DFT results

crystal  symmetry  case  expt.  method  remark  mean electron mass [electron masses]
orthorhombic LaInO3  Pnma  +2.4% biaxial strain in the (001) plane  -  GGA-PBEsol  -  0.46
CdTe (cadmium(II) telluride)  R-3m  -  CdTe (zincblende, F-43m): electron mass 0.11 m_e (300 K)  LDA  -  0.12
Al3In2P5  R3m  ε_biax = +2% in the (0001) plane, all other strains zero  -  GGA-PBEsol  -  0.37
Se2S  P21  -  -  r2SCAN+D3(BJ)  doubtful  0.47
NiCs2BrCl5  I4mm  +1.2% isotropic strain within the (001) plane  -  MS0  doubtful  1.34
Zn2PbO3  Immm  -  -  PBEsol+U  -  0.92
Ni2ZnBr6  P-31m  in the CdNi2Br6 lattice  -  SCAN  doubtful  1.95
Li2GeS3 (lithium metathiogermanate)  Imm2  -  -  MS-PBEl  -  0.46
Li2RbBrCl2  Immm  +1.6% [010] uniaxial strain  -  TASK  -  0.46
LuY2Mg3N3O3  C2/m  in the Mg3LuSc2N3O3 lattice  -  AM05  -  0.12
TlMgSbBr6  P312  at 0.5 GPa  -  HSE  -  1.02
ZnBe4Te5  I-4m2  -  -  GGA-PBEsol  -  0.38
In6AlAs6P  R3m  -  -  r²SCAN  -  0.03
C18H8N4O2  C2/m  -  -  optB86b-vdW  doubtful  1.47
GeIn2S4  C2/m  -  -  GGA-PBEsol  -  0.22
Na2AgF3  P-3m1  -  -  LDA  -  0.69